Calculated properties

According to rev-vdW-DF2//r2SCAN+rVV10, the reaction Al* + 3 F* + 3 CH4(g) → Al vacancy + Al(CH3)3(g) + 3 HF(g) at a top Al atom (originally bonded to 3 F and 3 O) on fluorine-passivated α-Al2O3(0001) with 10.2 fluorine atoms per nm² (in a rebuilt form of the surface, 1.37 nm² cell) (remark: r2SCAN+rVV10 missed its lab check on which materials etch; the starting site has a lower form; the surface has many rebuilt forms, and lower ones may exist) has an overall reaction energy per atom removed of 9.76 eV.
At the rev-vdW-DF2//r2SCAN+rVV10 level, the reaction Ni* + 2 Cl* + pyridine(g) → NiCl2(py)(g) (py = pyridine) at the added Ni atom (originally bonded to 4 Cl) on NiCl2(10-14) with an extra NiCl2 formula unit (1.44 nm² cell) (remark: not checked against measurements) shows an overall reaction energy per atom removed of -0.14 eV.
According to r2SCAN+rVV10, the reaction Ga* + 3 F* + 2 NH3(g) → Ga vacancy + GaF3(NH3)2(g) at a top Ga atom (originally bonded to 3 F and 2 O) on fluorinated (010)-oriented beta-phase Ga2O3, fluorine areal density 11.6×10¹⁴ cm⁻² (1.37 nm² cell) (remark: not checked against measurements; the surface is metastable, as it has a lower form) has an overall reaction energy per atom removed of 2.22 eV.
At the RPBE//r2SCAN+rVV10 level, the reaction Al* + 3 F* + SiH4(g) → Al vacancy + AlHF2(g) + SiH3F(g) at a top Al atom (originally bonded to 5 F) on 5-fold site of α-AlF3(01-12) (1.92 nm² cell) (remark: r2SCAN+rVV10 missed its lab check on which materials etch) shows an overall reaction energy per atom removed of 3.69 eV.
According to ωB97M-V//r2SCAN+rVV10, the reaction In* + 3 F* + 2 HCOOH(g) → In vacancy + InF(HCOO)2(g) + 2 HF(g) at a top In atom (originally bonded to 3 O and 3 F) on surface-fluorinated bixbyite In2O3(111) (F coverage: 3.4 atoms/nm²) (1.78 nm² cell) (remark: r2SCAN+rVV10 missed its lab check on which materials etch) has an overall reaction energy per atom removed of 5.61 eV.
According to rev-vdW-DF2//r2SCAN+rVV10, the etch reaction HfF4(s) + THF(g) → HfF4(THF)(g) of HfF4(s) in C2/c (remark: only r2SCAN+rVV10 has a lab check's verdict) has an overall reaction energy per atom removed of 1.05 eV.
According to rev-vdW-DF2//r2SCAN+rVV10, the reaction Hf* + 4 F* + TMEDA(g) → Hf vacancy + HfF4(TMEDA)(g) (TMEDA = tetramethylethylenediamine) at a top Hf atom (originally bonded to already come out onto the surface, 6.3 Å from its site, and has 6 F) on fluorinated m-HfO2(-111) with 18.3 F/nm² (in a rebuilt form of the surface, 1.31 nm² cell) (remark: not checked against measurements; the surface has many rebuilt forms, and lower ones may exist; the surface is metastable, as it has a lower form) has an overall reaction energy per atom removed of 0.40 eV.
At the rev-vdW-DF2//r2SCAN+rVV10 level, the reaction Hf* + 4 F* + 4 H2(g) → Hf vacancy + HfH4(g) + 4 HF(g) at a top Hf atom (originally bonded to 6 F) on (100) HfF4 (1.52 nm² cell) (remark: r2SCAN+rVV10 missed its lab check on which materials etch) shows an overall reaction energy per atom removed of 12.10 eV.
According to r2SCAN+rVV10, the reaction Zn* + 2 F* + iPrOH(g) → Zn vacancy + ZnF(OiPr)(g) + HF(g) at a top Zn atom (originally bonded to 4 F and 1 O) on fluorinated (10-10)-oriented wurtzite ZnO, fluorine areal density 11.9×10¹⁴ cm⁻² (1.34 nm² cell) (remark: this method missed its lab check on which materials etch; the surface is metastable, as it has a lower form) has an overall reaction energy per atom removed of 3.03 eV.
At the ωB97M-V//r2SCAN+rVV10 level, the reaction Zr* + 4 F* + 2 H(Me2amd)(g) → Zr vacancy + ZrF2(Me2amd)2(g) + 2 HF(g) (Me2amd = N,N'-dimethylacetamidinate) at a top Zr atom (originally bonded to already come out onto the surface, 6.4 Å from its site, and has 6 F) on fluorinated monoclinic ZrO2(-111), with 18.0 F per nm² (in a rebuilt form of the surface, 1.33 nm² cell) (remark: r2SCAN+rVV10 missed its lab check on which materials etch; the surface has many rebuilt forms, and lower ones may exist; the surface is metastable, as it has a lower form) shows an overall reaction energy per atom removed of 3.27 eV.
According to HSE06-D3(BJ)//r2SCAN+rVV10, the reaction La* + 3 F* + pyridine(g) → La vacancy + LaF3(py)(g) (py = pyridine) at a top La atom (originally bonded to 9 F) on (0001) LaF3 (1.33 nm² cell) (remark: not checked against measurements) has an overall reaction energy per atom removed of 4.78 eV.
At the r2SCAN+rVV10 level, the reaction Zn* + 2 F* + 2 Sn(acac)2(g) → Zn(acac)2(g) + 2 SnF(acac)(g) at the added Zn atom (originally bonded to 5 F) on ZnF2(110) with an extra ZnF2 formula unit (1.65 nm² cell) (remark: this method missed its lab check on which materials etch) shows an overall reaction energy per atom removed of 1.00 eV.
According to ωB97M-V//r2SCAN+rVV10, the reaction Ga* + 3 F* + 2 Hhfac(g) → Ga vacancy + GaF(hfac)2(g) + 2 HF(g) at a top Ga atom (originally bonded to 6 F) on sixfold-coordinated site on GaF3(01-12) (2.01 nm² cell) (remark: r2SCAN+rVV10 missed its lab check on which materials etch) has an overall reaction energy per atom removed of 3.32 eV.
At the HSE06-D3(BJ)//r2SCAN+rVV10 level, the reaction Zr* + 4 F* + TMEDA(g) → ZrF4(TMEDA)(g) (TMEDA = tetramethylethylenediamine) at the added Zr atom (originally bonded to 6 F) on β-phase ZrF4(100) with a single added ZrF4 unit (1.54 nm² cell) (remark: not checked against measurements) shows an overall reaction energy per atom removed of -0.20 eV.
According to RPBE//r2SCAN+rVV10, the reaction Y* + 3 F* + SiCl4(g) → Y vacancy + YF2Cl(g) + SiFCl3(g) at a top Y atom (originally bonded to 8 F) on (010) YF3 (1.66 nm² cell) (remark: r2SCAN+rVV10 missed its lab check on which materials etch) has an overall reaction energy per atom removed of 3.10 eV.